Computed values

* Co7Cu (space group C2/m): MACE-MPA-0 (machine-learned potential) Voigt–Reuss–Hill shear modulus 94.33 GPa, polycrystalline Young's modulus (Hill) 242.7 GPa, Poisson's ratio νH in the Hill approximation 0.286, longitudinal wave speed cL in a polycrystal 5.934 km/s, speed of sound (shear waves, polycrystal) 3.247 km/s, ΘD (elastic) 484.1 K
* Te2SiO6 (space group P21/c, monoclinic): MACE-MPA-0 (machine-learned potential) Voigt–Reuss–Hill shear modulus 25.26 GPa, polycrystalline Young's modulus (Hill) 62.27 GPa, Poisson's ratio νH in the Hill approximation 0.233, longitudinal wave speed cL in a polycrystal 3.910 km/s, speed of sound (shear waves, polycrystal) 2.308 km/s, ΘD (elastic) 310.4 K